First-principles data

Ti5Si3N (space group No. 193) / r2SCAN meta-GGA / energy of formation: -1.10 eV/atom
Sc12NbC7 (space group No. 148) / r2SCAN meta-GGA / energy of formation: -0.58 eV/atom
GdCrIrO6 (space group No. 163) / r2SCAN+U / energy of formation: -2.14 eV/atom
CsSrScF6 (space group No. 74) / r2SCAN meta-GGA / energy of formation: -3.97 eV/atom
Cu2BeSnTe4 (space group I-4) / r2SCAN+rVV10 / energy of formation: -0.23 eV/atom
CaAgCu2Cl6 (space group P-1) / r2SCAN+U / energy of formation: -1.28 eV/atom
ScZr (space group No. 62) / r2SCAN meta-GGA / energy of formation: 0.01 eV/atom
PuVO3 (space group No. 14) / r2SCAN+U / energy of formation: -3.09 eV/atom
NbPt12Zn3 (space group No. 123) / r2SCAN meta-GGA / energy of formation: -0.49 eV/atom
FrCuCl3 (space group No. 15) / r2SCAN+rVV10 / energy of formation: -1.45 eV/atom
NaTlNpTe3 (space group No. 11) / r2SCAN+rVV10 / energy of formation: -0.93 eV/atom
SrPt2Sn4 (space group No. 62) / r2SCAN meta-GGA / energy of formation: -0.62 eV/atom
Y4N3 (space group No. 139) / r2SCAN meta-GGA / energy of formation: -1.61 eV/atom
C13H19ClO3 (space group P21) / r2SCAN+rVV10 / energy of formation: -0.25 eV/atom
calcium thiogallate (space group No. 70) / r2SCAN meta-GGA / energy of formation: -1.32 eV/atom
PdPoI2 (space group No. 11) / r2SCAN+rVV10 / energy of formation: -0.30 eV/atom